Calculated properties

Crystal; Space group; System; Theory; Result
Ba3O9Ti2Zr; Amm2, No. 38; biaxially strained by +1% in the (100) plane; WC; calculated band gap Eg 2.68 eV
CaCu2Se4Sn; I-42m, No. 121; -; PBEsol; ΔEf -0.61 eV/atom